- θ-Al2O3 (C2/m), interstitial H atom paired with an Al vacancy, charge -1, Cs symmetry, atom: the defect's H, with 1 O as neighbours: r²SCAN largest eigenvalue of the on-site force-constant matrix (all other atoms held fixed) 46.2 eV/Å², on-site force constant along the intermediate principal axis (all other atoms fixed) 2.92 eV/Å², self-force constant along the softest principal axis with the rest of the lattice frozen 1.66 eV/Å², harmonic zero-point energy difference (H minus D) 89 meV